We ran HSE06 on interstitial oxygen near the interface of SiO2 on Si3N4 (5.5 Å from interface 1 in a-SiO2, bonded to 2 Si for q = 0 and to 2 Si for q = -2) (remark: one site in one model; shallow levels aren't counted; the defect moves or rebonds away from this site; its depth differs with its charge) and found that its stable charge state at the a-Si3N4 VBM is 0.00 e and its most stable charge state when E_F lies at the CBM of a-Si3N4 is -2 e.